First-principles data

In2GaAlSb4 (Amm2, no. 38), biaxially strained by +1% in the (001) plane by r²SCAN => longest center-to-vertex distance in the Sb coordination polyhedron 2.825 Å, lattice strain Δd/d0 of the (001) planes -1.000 %
Ba2TeSe2 (I4/mmm, no. 139) by r²SCAN => calculated bandgap energy 1.5 eV
AlIn3Se4 (Cm), P1 order with 0% unlike pairs by r²SCAN (remark: doubtful: it includes the strain energy of another functional's geometry) => energy difference ΔE with respect to the Cm ordered configuration 7.495 meV atom⁻¹
Ta6NbMo5 (Immm, no. 71) by GGA-PBEsol => Debye temperature from elastic constants 291.8 K
MgLuCu2 (Fm-3m) by HSE (remark: doubtful: it includes the strain energy of another functional's geometry) => formation enthalpy -0.2 eV atom⁻¹
Ga3PAs2 (Immm, no. 71) by MACE-MPA-0 (machine-learned potential) => formation enthalpy -0.1 eV atom⁻¹
Fe8Co4SiGe3 (P-43m, no. 215) by PBEsol+DMFT => maximum PM-phase persistent d-shell moment 2.514 μ_B, instantaneous d-shell moment (maximum over sites) 2.721 μ_B
Mn2Fe2CoNi3 (Fmmm, no. 69) by HSE (remark: doubtful: the cells may differ in a second way, such as a distortion that only some of them made, so their differences needn't come from the stated change) => average DOS within approximately ±0.4 eV of the Fermi level 0.278 states/eV per atom, near-EF spin polarization 5.92 %, maximum local spin moment 3.971 μ_B
FeNiSi (P6_3/mmc, no. 194) by r²SCAN (remark: doubtful) => volume 11 Å3/atom
LaTiNO2 (Pmma) by r²SCAN => a 5.621 Å, b lattice parameter 3.855 Å, unit cell dimension c 5.682 Å, theoretical density 6.279 g/cm^3, average nearest-neighbor distance 2.082 Å
YTaGa (P4/nmm, no. 129) by HSE => volume 22 Å3/atom
Sr2SBr2 (R-3m) by GW (G0W0 from HSE06) => calculated bandgap energy 5.9 eV
Sn2HfH8 (C2/m, no. 12) by vdW-DF2 (remark: doubtful: it includes the strain energy of another functional's geometry) => formation enthalpy 0.2 eV atom⁻¹
Ta2Se3 (P2_1/m, no. 11), biaxially strained by -1.5% in the (001) plane by r²SCAN => average DOS within approximately ±0.2 eV of the Fermi level 0.394 states/eV per atom, strain energy 3.816 meV atom⁻¹, mean in-plane stress (negative in compression) -2.148 GPa
D019 Mn3Ga (P6_3/mmc, no. 194), P = 4 GPa by GGA-PBEsol (remark: not the ground state) => net spin moment 0.7 μB/atom [measured: Mn3Ga (Ni3Sn type (D0_19), P63/mmc) at ambient pressure: saturation moment per atom = 0.015 μB (0 K, from saturation magnetization)]
XeF3 (P2_1/c, no. 14) by rSCAN (remark: doubtful: it includes the strain energy of another functional's geometry) => formation enthalpy -0.7 eV atom⁻¹
Zr4PtGa (I422, no. 97) by MS-B86bl => average DOS within approximately ±0.2 eV of the Fermi level 1.037 states/eV per atom
CaPdBN (P4/nmm, no. 129) by PET-OMat-S (machine-learned potential) => volume 14 Å3/atom
MnGa2Al6 (P-62c, no. 190) by r²SCAN => a 7.091 Å, unit cell dimension c 6.291 Å, theoretical density 4.319 g/cm^3, average nearest-neighbor distance 2.559 Å
Sr4CaZn (P4/mmm, no. 123), biaxially strained by -3.6% in the (001) plane by HSE => calculated bandgap energy 0.0 eV
TbCuAs2 (P4/nmm, no. 129), biaxially strained by +0.75% in the (001) plane by r²SCAN => average DOS within approximately ±0.2 eV of the Fermi level 1.226 states/eV per atom, near-EF spin polarization -78.73 %, maximum local spin moment 5.989 μ_B, strain energy 1.123 meV atom⁻¹, mean in-plane stress (negative in compression) 1.300 GPa
Ba3Sc2Cu2O5S2 (I4/mmm, no. 139) by MACE-MPA-0 (machine-learned potential) => wavenumber of the lowest-lying optical phonon at the Brillouin zone centre (negative if imaginary) 14.30 1/cm
CuAg2VS3Se (Cm, no. 8) by r²SCAN => VRH shear modulus G 13.07 GPa, E_VRH 34.14 GPa, Poisson's ratio νH in the Hill approximation 0.306, speed of sound (longitudinal, polycrystalline) 3.319 km s⁻¹, vt (polycrystal) 1.754 km s⁻¹
Sc3SbTe2 (C2/m, no. 12), C2/m ordering by r²SCAN => theoretical density 5.519 g/cm^3, average nearest-neighbor distance 2.906 Å, a 7.214 Å, b lattice parameter 12.50 Å, unit cell dimension c 7.241 Å, β angle of the conventional unit cell 109.4 degrees
In5PSb4 (Cmmm, no. 65), P = 3 GPa by MS-PBEl => average DOS within approximately ±0.2 eV of the Fermi level 0.464 states/eV per atom
LaPd2Al2 (P4/nmm, no. 129) by SevenNet-0 (machine-learned potential) => formation enthalpy -0.9 eV atom⁻¹
HfPtSi (P-62m, no. 189), using the TiPtSi cell parameters by r²SCAN => bulk modulus K 287 GPa
Ag6BiPO8 (R3) by GGA-PBEsol => average DOS within approximately ±0.4 eV of the Fermi level 0.511 states/eV per atom
Cs5AuO2Te (P4/mmm, no. 123) by GGA-PBEsol (remark: doubtful) => direction-averaged optical dielectric constant 3.822, polarization-averaged long-wavelength refractive index 1.955
C6H8Ga2O4 (P-1) by TM (remark: doubtful: it includes the strain energy of another functional's geometry) => formation enthalpy -0.6 eV atom⁻¹
Hf4Se7Te (P3m1, no. 156), biaxially strained by -1.5% in the (0001) plane by TASK => average DOS within approximately ±0.4 eV of the Fermi level 0.118 states/eV per atom
Ti2ScN (R-3m, no. 166) by r²SCAN => average DOS within approximately ±0.2 eV of the Fermi level 1.043 states/eV per atom, mean Fermi speed 2.018 10⁵ m/s, VRH shear modulus G 61.16 GPa, E_VRH 157.6 GPa, second-order elastic constant C11 272.0 GPa, second-order elastic constant C12 60.21 GPa